DFT results

At the r2SCAN on r2SCAN+rVV10 geometries level, a C atom (in C12H29HfO4; bonded to 3 H and C; one of 8 alike) of reacted Hf(OiPr)4 (turned into C12H29HfO4 (with H from the slab, on O)) on α-cristobalite SiO2(101) with 4.9 single silanols per nm² (coverage 0.61 per nm²) (remark: other products may be lower) shows a Bader charge of C (ground state) of 0.00 e, a Bader charge of C (with the core hole, counting its charge) of -1.10 e, an adsorbate's gain of Bader electrons with the core hole (which overstates the charge transfer) of 0.07 and a range of the initial-state C 1s shifts over the like atoms (highest less lowest) of 0.61 eV.
According to r2SCAN on r2SCAN+rVV10 geometries, a C atom (in C14H17Ru; bonded to H, 2 C and Ru, and to Ru of the surface) of the adsorbed product of the step Ru(EtCp)2 → C14H17Ru* + H* (Ru(EtCp)2 dissociates at a C-H bond of an ethyl's CH3) on Ru(0001)-(2×2) with 0.25 ML of O in hcp sites (adsorption density 0.99 nm⁻²) (remark: the product may have lower forms) has a Bader charge of C (ground state) of -0.28 e, a Bader charge of C (with the core hole, counting its charge) of -1.20 e and an adsorbate's gain of Bader electrons with the core hole (which overstates the charge transfer) of 0.52.